Within PET-OMat-S+D3(BJ) (machine-learned potential), magnesium vanadium iodide (Mg2VI6) in P-31m, trigonal is found to have a bulk modulus of 18 GPa.